DFT results

When Ca4Au3Ge in I4/mmm, no. 139 is calculated with r2SCAN, the CIE 1976 lightness is 86, the a* value is -2, the color parameter b* is 23 and the C* is 23.
When Fe2CoPd3 in Cmmm, no. 65 is calculated with r2SCAN, the CIE 1976 lightness is 83, the a* value is 0.00, the color parameter b* is 2 and the C* is 2.
We ran r2SCAN on Sc8Si3Te4Se in R-3m and found that its CIE 1976 lightness is 68, its a* value is 6, its color parameter b* is 1 and its C* is 6.
We ran r2SCAN on Sr2Ag4AlSn3 in P-4m2, no. 115 and found that its CIE 1976 lightness is 77, its a* value is 10, its color parameter b* is 12 and its C* is 15.
When Sr3Ir2In3 in Cmcm, no. 63 is calculated with r2SCAN, the CIE 1976 lightness is 77, the a* value is -3, the color parameter b* is 2 and the C* is 4.
We ran r2SCAN on La3Mg2Ag4 in C2/m, no. 12 and found that its CIE 1976 lightness is 84, its a* value is -2, its color parameter b* is 10 and its C* is 10.
When Zr3Ag2In4 in C2/m, no. 12 is calculated with r2SCAN, the CIE 1976 lightness is 72, the a* value is 3, the color parameter b* is 0.00 and the C* is 3.
When Au3Zn5 in Cmmm, no. 65 is calculated with r2SCAN, the CIE 1976 lightness is 91, the a* value is -1, the color parameter b* is 4 and the C* is 4.
When SrLa4As5 in Immm, no. 71 is calculated with r2SCAN+rVV10, the CIE 1976 lightness is 59, the a* value is -1, the color parameter b* is 1 and the C* is 1.
We ran r2SCAN on Y2Cu3Sn6 in I4mm, no. 107 and found that its CIE 1976 lightness is 81, its a* value is 2, its color parameter b* is -1 and its C* is 3.
We ran r2SCAN on Y3Pd3Ga8 in Immm and found that its CIE 1976 lightness is 81, its a* value is 1, its color parameter b* is 3 and its C* is 3.
When EuPt2 in Fd-3m is calculated with r2SCAN, the CIE 1976 lightness is 82, the a* value is 0.00, the color parameter b* is 3 and the C* is 3.
When Ca2Pd3AuSb4 in P-4m2, no. 115 is calculated with r2SCAN, the CIE 1976 lightness is 68, the a* value is 8, the color parameter b* is -2 and the C* is 9.
We ran r2SCAN on Ca3LaMg8 in R3m, no. 160 and found that its CIE 1976 lightness is 89, its a* value is -3, its color parameter b* is 17 and its C* is 17.
When HfRhPt in P6_3/mmc, no. 194 is calculated with r2SCAN, the CIE 1976 lightness is 78, the a* value is 1, the color parameter b* is -2 and the C* is 2.
When CuAl2S4 in I-42m, no. 121 is calculated with r2SCAN, the CIE 1976 lightness is 37, the a* value is -2, the color parameter b* is -9 and the C* is 9.